Within HSE06 on r2SCAN geometries, an In atom (bonded to 6 O at 2.06 to 2.56 Å) in reduced-density amorphous InGaZnO4 (ρ = 4.75 g cm⁻³) (quenched, defect-free, sample ID 1) (remark: such values missed their lab check, which had only other elements; a learned potential made the glass) is found to have a quadrupole coupling C_Q of ¹¹⁵In of 379 MHz.

an N dangling bond (backed by three Ga) with O in place of the N near the interface of Al2SiO5 on GaN(0001) (1.2 Å into the GaN from interface 2, the N face, (000-1), of GaN against Al2SiO5) was studied in TASK (remark: one site in one model; the same calculation in HSE06 missed its lab check), where its transition level above valence band of GaN (+1/0) equals 0.20 eV.

Fe at the Si position (Fe(Si)) in quartz (SiO2) (space group P3221, #154) (charge -2, spin 2, about C2 symmetry, nucleus: O with 2 Si at 1.61 to 1.65 Å, 4.35 Å from the atom with the most spin, mean of 2 alike) was studied in DFT-HSE06, where its principal ¹⁷O hyperfine value (smallest in size) equals -0.19 MHz, its principal ¹⁷O hyperfine value (middle in size) equals -0.24 MHz, its principal ¹⁷O hyperfine value (largest in size) equals -0.76 MHz and its core-polarization part of the isotropic ¹⁷O hyperfine coupling equals 0.06 MHz.

Within LDA on r2SCAN+rVV10 geometries, a free-standing (100) film of 6 cation layers cut from α-PbO2-type (Pbcn) GeO2 (indexed on a 4.3 × 5.3 × 4.8 Å cell, bare) (remark: not checked against measurements) is found to have a surface energy (mean of both faces) of 1.9 J/m², an energy relative to the bulk rutile (P42/mnm) phase of 598.0 meV per cation, an energy of the crystal that it was cut from relative to the bulk rutile (P42/mnm) phase of 91.3 meV per cation and a magnitude of the difference between its faces' vacuum levels of 0.01 eV.

an isolated slab with 12 metal-atom layers built from bulk ferroelectric Pca21 Hf0.5Zr0.5O2 in the (110) orientation (spontaneous polarization along c, Hf/Zr/Hf/Zr plane sequence, bare slab) was studied in r2SCAN+rVV10 (remark: not checked against measurements), where its polar displacement in the film's middle as a share of the bulk's (along the bulk's direction) equals 100 %, its polar displacement of the cations relative to the anions in the film's middle (in-plane magnitude) equals 0.290 Å and its polar displacement of the cations relative to the anions in the film's middle (out-of-plane magnitude) equals 0.000 Å.

Within DFT-r2SCAN, Mo at an interstitial site (Mo(i)) in bixbyite Dy2O3 (remark: the spin is unsure; a lower state may be missing) is found to have a unpaired electrons (charge +6) of 0.0, a unpaired electrons (charge +5) of 1, a unpaired electrons (charge +4) of 2, a unpaired electrons (charge +3) of 3, a unpaired electrons (charge +2) of 2 and a unpaired electrons (charge +1) of 1.

cubic InP (space group F-43m, #216) was studied in DFT-r2SCAN, where its lattice constant a equals 5.906 Å. Experimentally, InP (F-43m) has a = 5.87 Å (cubic, single crystal).

Within DFT-PBEsol, the band of the rock of SiH2 bonded to C and Ge (mixed with the rock of CH3 bonded to Si; one mode per cell) at the reacting site after the step SiH3CH3(g) → SiH2CH3* + H* (at neighbouring atoms of two dimers in one row (bare Si and bare Ge)) on bare silicon (001) surface with a 2×1 reconstruction (lateral cell size 2.4 nm²) (remark: not checked against measurements; the product may have lower forms) is found to have an infrared intensity (per cell, field normal to the surface) of 0.0 km/mol.